compound; symmetry; system; method; remark; result
cadmium arsenide CdAs₂; No. 98; Cr_Cd, 1 of 16 replaced; r2SCAN; -; "lattice constant a 8.037 Å; lattice constant c 4.695 Å; mean distance from the doped site to its 4 nearest neighbours 2.622 Å; change in volume per atom -0.620 %"
W₂IrCo intermetallic; No. 123; Fe_Co, 1 of 8 replaced; HSE06; -; density of states within about 0.4 eV of the Fermi level 0.378 states/eV per atom
Y2Pt6Si; R-3m; (0001) surface, 5.8 Å film; r2SCAN+SOC; doubtful: it includes the strain energy of another functional's geometry; surface energy 1.1 J/m²
YMn2Ge2; I4/mmm; (100) surface, 5.8 Å film; PBEsol; -; surface energy 2.0 J/m²